## a-InGaZnO4 model prepared by cooling at 3 K/ps, O atom (bonded to 2 In and 2 Zn at 2.02 to 2.19 Å), pristine structure from quench run 2
r2SCAN with semicore states results
remark: such values missed their lab check; a learned potential made the glass
NQCC C_Q for ¹⁷O: -2.90 MHz